formula; symmetry; theory; remark; alloy formation enthalpy from the Pmc21 parent compounds TiSiO₄ and ZrSiO₄ [meV per atom]
ZrTiSi2O8; Pm; DFT-PBEsol; doubtful: the cell and its end members may not have kept one structure; 21.51